Simulation summary

crystal & space group & system & functional & remark & result \\
\hline
ZrNbSb & Pnma & (100) surface, 3.7 Å film & mBEEF & doubtful & mean density of states in a window of roughly ±0.2 eV centred on E$_{F}$ 0.831 states/eV per atom \\
Y$_{2}$CuTe & Cmcm & - & WC & - & mean density of states in a window of roughly ±0.2 eV centred on E$_{F}$ 0.644 states/eV per atom \\
CaPtSi & P213 & (001) surface, 12.6 Å film & r²SCAN & - & mean density of states in a window of roughly ±0.2 eV centred on E$_{F}$ 0.448 states/eV per atom \\
Y4PtZn2Al & R-3m & (11-20) surface, 9.9 Å film & r²SCAN & - & mean density of states in a window of roughly ±0.2 eV centred on E$_{F}$ 0.698 states/eV per atom \\
CoCu$_{2}$Al$_{4}$ & Cm & - & HISS & - & mean density of states in a window of roughly ±0.2 eV centred on E$_{F}$ 0.228 states/eV per atom \\
SrAu$_{6}$Si & R$\bar{3}$m & (10$\bar{1}$0) surface, 9.7 Å film & vdW-DF & doubtful & mean density of states in a window of roughly ±0.2 eV centred on E$_{F}$ 0.345 states/eV per atom \\
HfTi2Te6 & P-31m & - & HSE06+D3(BJ) & - & mean density of states in a window of roughly ±0.2 eV centred on E$_{F}$ 0.257 states/eV per atom \\
NiCuTe & F$\bar{4}$3m & (110) surface, 6.1 Å film & HSE & - & mean density of states in a window of roughly ±0.2 eV centred on E$_{F}$ 0.448 states/eV per atom \\
NbVB & I4/mmm & (001) surface, 13.0 Å film & r2SCAN+D3(BJ) & - & mean density of states in a window of roughly ±0.2 eV centred on E$_{F}$ 0.699 states/eV per atom \\
Ca$_{3}$Mg$_{2}$Al$_{7}$ & C2/m & (100) surface, 9.2 Å film & LDA & doubtful & mean density of states in a window of roughly ±0.2 eV centred on E$_{F}$ 0.468 states/eV per atom \\
Fe$_{2}$NiAs & I$\bar{4}$ & (110) surface, 12.9 Å film & optB88-vdW & - & mean density of states in a window of roughly ±0.2 eV centred on E$_{F}$ 0.868 states/eV per atom; DOS spin polarization near E$_{F}$ -44.05 %; largest local spin magnetic moment μ$_{spin}$ 2.605 Bohr magnetons \\
Ti$_{5}$MoMn$_{6}$ & Immm & (001) surface, 6.2 Å film & r²SCAN & doubtful & mean density of states in a window of roughly ±0.2 eV centred on E$_{F}$ 0.890 states/eV per atom; DOS spin polarization near E$_{F}$ -34.64 %; largest local spin magnetic moment μ$_{spin}$ 3.079 Bohr magnetons \\
Pt$_{2}$Ag$_{3}$ & P4$_{2}$/m & (110) surface, 8.9 Å film & GGA-PBEsol & - & mean density of states in a window of roughly ±0.2 eV centred on E$_{F}$ 0.590 states/eV per atom \\
Ni$_{2}$AgSi & - & (110) film, about 8 Å thick (on the ordered crystal's own axes) & r²SCAN & - & mean density of states in a window of roughly ±0.2 eV centred on E$_{F}$ 0.460 states/eV per atom \\
BaCa$_{4}$Zn & P4/mmm & (110) surface, 5.4 Å film & r2SCAN+SOC & doubtful & mean density of states in a window of roughly ±0.2 eV centred on E$_{F}$ 1.186 states/eV per atom \\
Ni5Ge & C2/m & (100) surface, 11.0 Å film & r2SCAN+rVV10 & - & mean density of states in a window of roughly ±0.2 eV centred on E$_{F}$ 0.897 states/eV per atom; DOS spin polarization near E$_{F}$ -57.04 %; largest local spin magnetic moment μ$_{spin}$ 0.605 Bohr magnetons \\
V$_{8}$N & P4$_{2}$/mnm & (100) surface, 4.3 Å film & HSE & - & mean density of states in a window of roughly ±0.2 eV centred on E$_{F}$ 0.843 states/eV per atom \\
La$_{2}$Cu$_{2}$O$_{5}$ & Pbam & (100) surface, 5.4 Å film & HSE & - & mean density of states in a window of roughly ±0.2 eV centred on E$_{F}$ 0.372 states/eV per atom \\
VWTaC$_{3}$ & P3m1 & - & HSE & - & mean density of states in a window of roughly ±0.2 eV centred on E$_{F}$ 0.395 states/eV per atom \\
L21 ScPt$_{2}$In & - & - & HSE & - & mean density of states in a window of roughly ±0.2 eV centred on E$_{F}$ 0.346 states/eV per atom; Fermi velocity averaged over the Fermi surface 9.364 10⁵ m/s \\
ScPd2In7 & I4/mmm & (100) surface, 9.0 Å film & HSE & doubtful & mean density of states in a window of roughly ±0.2 eV centred on E$_{F}$ 0.482 states/eV per atom \\
ScHfSn & P4/nmm & (100) surface, 12.5 Å film & r2SCAN+SOC & - & mean density of states in a window of roughly ±0.2 eV centred on E$_{F}$ 0.878 states/eV per atom \\
Sc6NiZn5 & Cmmm & (010) surface, 6.9 Å film & GGA-PBEsol & - & mean density of states in a window of roughly ±0.2 eV centred on E$_{F}$ 1.143 states/eV per atom \\
InAl$_{8}$ & I4/mmm & (001) surface, 4.0 Å film & TASK & doubtful & mean density of states in a window of roughly ±0.2 eV centred on E$_{F}$ 0.387 states/eV per atom \\